## Cl diffusion along a Σ9 symmetric tilt grain boundary in bcc Mo with (221) boundary plane and [1-10] tilt axis
r2SCAN results
remark: this method missed its lab check
ΔE_sub of Cl relative to the most stable Cl state there: 0.11 eV
relative stability of the Cl_Mo–V_Mo pair (energy above the most stable Cl state there): 0.20 eV
energy difference between the Cl interstitial or interstitialcy and the most stable state of Cl there: 0.00 eV